| Crystal | Space group | Method | Result |
|---|---|---|---|
| ScTiPt2 | Cm | DFT-r2SCAN | density 11.65 g/cm³; energy above competing phases 8 meV/atom; cohesive energy 6.18 eV/atom; states at Fermi level 0.34 per eV per atom |
| Sr2TiF6 | Cmcm | r²SCAN+U | density 4.29 g/cm³ |